DFT results

Q: What does r2SCAN meta-GGA give for Ti2Pd2GaSb [Ama2] (at a pressure of 5 GPa) (remark: doubtful)?
A: The conduction-band effective mass is 1.09 m_0.

Task: estimate the HISS result for Ti4Ru2NiAl9 [P4mm] (uniaxial strain ∥ [001]: +1%).
Answer: near-Fermi-level density of states (DOS, window half-width ≈ 0.4 eV) 0.449 states/eV per atom, energy relative to the unstrained structure 0.568 meV/atom and uniaxial tensile stress (negative in compression) 1.379 GPa

Task: estimate the DFT (PBEsol) result for V4Si2CN [P-3m1].
Answer: K0 221 GPa

Task: estimate the r2SCAN meta-GGA result for HgS (mercury(II) sulfide) [R3m] (cell parameters taken from CdS).
Answer: mean nearest-neighbour distance 2.546 Å and average distance from the Hg site to its 4 nearest neighbors 2.548 Å

Task: estimate the HSE06 hybrid DFT result for CaLaCo4As4 [P4/mmm].
Answer: computed Eg 0.0 eV

Task: estimate the r2SCAN meta-GGA result for TiNb4 [Fmmm].
Answer: near-Fermi-level density of states (DOS, window half-width ≈ 0.2 eV) 1.462 states/eV per atom

Task: estimate the r2SCAN meta-GGA result for InPbIO6 [P312].
Answer: density 6.726 g cm⁻³, mean nearest-neighbour distance 1.996 Å, lattice constant a 5.435 Å, lattice parameter c 5.259 Å and average distance from the In site to its 6 nearest neighbors 2.168 Å

Task: estimate the rVV10 result for TiPt2Se3Te3 [P3m1].
Answer: K0 47 GPa

Q: What does r2SCAN meta-GGA give for NiAs-type titanium(II) telluride (at a pressure of 3 GPa)?
A: The lattice constant a is 3.651 Å, the lattice parameter c is 7.158 Å, the density is 7.051 g cm⁻³ and the mean nearest-neighbour distance is 2.765 Å.
In experiments on TiTe (NiAs type, P63/mmc) at ambient pressure, a = 3.834, c = 6.39 Å (298 K).

Q: What does rVV10 give for C20H20S2 [P-1]?
A: The lowest zone-centre optic mode frequency (negative when imaginary) is 46.46 cm⁻¹.

Task: estimate the r2SCAN+D3(BJ) result for ordered GaTe0.25Se0.75 [Cm] (uniaxial strain ∥ [010]: +2.4%).
Answer: computed Eg 1.0 eV

Task: estimate the r2SCAN meta-GGA result for AgCu3Ga3 [I4mm] (cell parameters taken from AgCu3Al3).
Answer: computed Eg 0.0 eV